First-principles data

Calculations on a neutral Te vacancy in a sheet of HfTe2 (36-atom cell) with PBEsol yield a thickness between the outermost atoms of 3.773 Å, an average outward breathing displacement of the defect's nearest neighbours of 0.400 Å and a largest host-atom relaxation distance of 0.402 Å.

Calculations on the In_Ge defect (4-fold site) in a sheet of Ge2PbC3 (with 25% indium and +1.2% equibiaxial strain in the sheet plane) with PBEsol yield a thickness between the outermost atoms of 8.143 Å, an avg. dopant–NN distance (4 neighbors) of 2.124 Å and a relative change in area per atom of 0.000 %.

With PBE, we obtain for the Bi_Te defect in a sheet of HfTeS2 (25% Bi-doped) a thickness between the outermost atoms of 6.965 Å, an avg. dopant–NN distance (4 neighbors) of 2.971 Å and a relative change in area per atom of -1.759 %.

Calculations on the neutral v_Te defect (next to 5 Bi and 1 Sb) in a sheet of Bi3SbSe3Te3 (20-atom host supercell) with PBEsol yield a thickness between the outermost atoms of 7.423 Å, an average outward breathing displacement of the defect's nearest neighbours of -0.151 Å and a largest host-atom relaxation distance of 0.335 Å.

Calculations on the neutral Te_Bi defect in a sheet of BiSbTe3 (20-atom host supercell) with PBE yield a thickness between the outermost atoms of 7.543 Å, an average outward breathing displacement of the defect's nearest neighbours of 0.037 Å and a largest host-atom relaxation distance of 0.457 Å.

With PBEsol, we obtain for the neutral v_N defect (site 2 of 2) in a sheet of Ti2N2FBr (24-atom host supercell) a thickness between the outermost atoms of 4.903 Å, an average outward breathing displacement of the defect's nearest neighbours of 0.103 Å and a largest host-atom relaxation distance of 0.109 Å.

Calculations on Pb substituting for Ga in a sheet of AlGaTe2 (20% Pb) with r2SCAN yield a thickness between the outermost atoms of 3.799 Å, an avg. dopant–NN distance (4 neighbors) of 3.031 Å and a relative change in area per atom of 2.885 %.

With PBE, we obtain for the Ga_Cu defect in a sheet of SnCuO2 (25% Ga-doped) a thickness between the outermost atoms of 1.535 Å, an avg. dopant–NN distance (4 neighbors) of 1.931 Å and a relative change in area per atom of 2.638 %.

With PBEsol, we obtain for a neutral Bi-on-Ge antisite in a sheet of GeBi2Te4 (under +1% of biaxial strain in its plane, 28-atom cell) a thickness between the outermost atoms of 11.17 Å, an average outward breathing displacement of the defect's nearest neighbours of 0.252 Å and a largest host-atom relaxation distance of 0.252 Å.

With PBEsol, we obtain for a neutral Cl vacancy (site 1 of 2) in a sheet of Sc4COCl4 (20-atom cell) a thickness between the outermost atoms of 5.765 Å, an average outward breathing displacement of the defect's nearest neighbours of 0.054 Å and a largest host-atom relaxation distance of 0.058 Å.

Calculations on the Bi_Se defect (next to 2 Hf and 1 Ta) in a sheet of HfTaSe4 (4.17% Bi-doped) with PBE yield a thickness between the outermost atoms of 3.768 Å, an avg. dopant–NN distance (3 neighbors) of 2.994 Å and a relative change in area per atom of 0.046 %.

With PBE, we obtain for the In_Pt defect in a sheet of PtTe2 (14.3% In-doped) a thickness between the outermost atoms of 3.096 Å, an avg. dopant–NN distance (6 neighbors) of 2.971 Å and a relative change in area per atom of -0.922 %.

With PBEsol, we obtain for a neutral Se vacancy (site 1 of 3) in a sheet of Ga8Se7S (32-atom cell) a thickness between the outermost atoms of 4.971 Å, an average outward breathing displacement of the defect's nearest neighbours of -0.133 Å and a largest host-atom relaxation distance of 0.524 Å.

Calculations on a neutral Te vacancy (next to 3 Mn) in a sheet of MnBi2Te4 (under +0.8% of biaxial strain in its plane, 28-atom cell) with PBEsol yield a thickness between the outermost atoms of 10.71 Å, an average outward breathing displacement of the defect's nearest neighbours of 0.166 Å and a largest host-atom relaxation distance of 0.373 Å.

Calculations on the neutral v_Ge defect (site 2 of 2) in a sheet of GeAsSe (24-atom host supercell) with PBE yield a thickness between the outermost atoms of 3.519 Å, an average outward breathing displacement of the defect's nearest neighbours of -0.586 Å and a largest host-atom relaxation distance of 2.134 Å.

With PBE, we obtain for P substituting for Te (6-fold site) in a sheet of SnSb2Te4 (6.25% P) a thickness between the outermost atoms of 11.02 Å, an avg. dopant–NN distance (6 neighbors) of 2.945 Å and a relative change in area per atom of -1.299 %.

With PBE, we obtain for the neutral Ge_Se defect in a sheet of GeSb2SeTe3 (28-atom host supercell) a thickness between the outermost atoms of 10.77 Å, an average outward breathing displacement of the defect's nearest neighbours of -0.088 Å and a largest host-atom relaxation distance of 0.114 Å.

With PBE, we obtain for a (111) thin film of CoSi2 (roughly 12 Å in thickness, outermost Si sites occupied by Cu) (remark: doubtful) a thickness between the outermost atoms of 10.73 Å.

With PBEsol, we obtain for a neutral Te vacancy (next to 3 Ge and 3 Sc) in a sheet of GeBiScTe4 (28-atom cell) a thickness between the outermost atoms of 10.75 Å, an average outward breathing displacement of the defect's nearest neighbours of -0.097 Å and a largest host-atom relaxation distance of 0.627 Å.

With PBE, we obtain for a (110) thin film of Fe (ca. 10 Å thick) (remark: doubtful) a thickness between the outermost atoms of 8.082 Å.

With PBEsol, we obtain for the Sb_S defect in a sheet of In2SeS (25% Sb-doped) a thickness between the outermost atoms of 5.568 Å, an avg. dopant–NN distance (3 neighbors) of 2.746 Å and a relative change in area per atom of 5.535 %.

Calculations on the Bi_W defect (site 1 of 2) in a sheet of W2MoS6 (16.7% Bi-doped) with r2SCAN yield a thickness between the outermost atoms of 3.183 Å, an avg. dopant–NN distance (6 neighbors) of 2.683 Å and a relative change in area per atom of 6.494 %.

With PBEsol, we obtain for the neutral In_Lu defect in a sheet of LuInAsCl (36-atom host supercell) a thickness between the outermost atoms of 5.067 Å, an average outward breathing displacement of the defect's nearest neighbours of 0.220 Å and a largest host-atom relaxation distance of 0.268 Å.

With rev-vdW-DF2, we obtain for a sheet of H5As3O10 [P-1] (2 layers) a thickness between the outermost atoms of 11.65 Å and a mean interlayer spacing ⟨d⟩ of 5.449 Å.